{"compound": "Ar at the Σ3 symmetric tilt boundary with (111) boundary plane and [1-10] tilt axis in fcc Cu", "system": "solute on the Cu site 2.1 Å away from the interface plane, boundary area of 0.66 nm² per solute atom", "method": "r2SCAN", "remark": "this method missed its lab check", "ΔE_seg (bulk Cu substitutional reference, negative = exothermic segregation) [eV]": 0.05}